Computed values

HSE06 on r²SCAN geometries run on low-density a-InGaZnO4 (ρ = 4.75 g/cm³), O atom (bonded to 1 In and 2 Ga at 1.86 to 2.12 Å), non-defective cell, melt-quench realization 1 (remark: such values missed their lab check; a learned potential made the glass) finished: ¹⁷O quadrupole coupling constant (C_Q) = 5.26 MHz